Compound, Case, Functional, Remark, Result
grain boundary diffusion of Mg along the Σ7 (321)[-111] symmetric tilt boundary in fcc Al, -, DFT-PBEsol, the same calculation in r2SCAN missed its lab check; may depend on the cell's width, "activation energy difference relative to bulk diffusion, along the easiest direction -0.16 eV; ΔQ + E_seg for the direction of lowest activation energy, with ΔQ = Qgb − Q_bulk -0.48 eV"
diffusion of Ru within the plane of the Σ3 (112)/[1-10] symmetric tilt GB of FCC Cu, -, RPBE, the same calculation in r2SCAN missed its lab check; may depend on the cell's width, "activation energy difference relative to bulk diffusion, along the easiest direction -0.93 eV; ΔQ + E_seg for the direction of lowest activation energy, with ΔQ = Qgb − Q_bulk -0.97 eV"
intergranular self-diffusion in fcc gold along the (114)[1-10] symmetric tilt boundary (Σ = 9), -, DFT-PBEsol, the same calculation in r2SCAN missed its lab check; may depend on the cell's width, "activation energy difference relative to bulk diffusion, along the easiest direction -0.48 eV"
Ru diffusion along the coincidence interface of Rh(111) with O-terminated α-quartz SiO2(0001), "surface cell ratio 13:4, misorientation 13.9°, ε1 = -1.5% and ε2 = -1.5% in SiO2", DFT-r2SCAN, this method missed its lab check; an idealized interface; not relaxed in its magnetic state, "activation energy difference relative to bulk diffusion, along the easiest direction -1.23 eV; ΔQ + E_seg for the direction of lowest activation energy, with ΔQ = Qgb − Q_bulk -1.47 eV"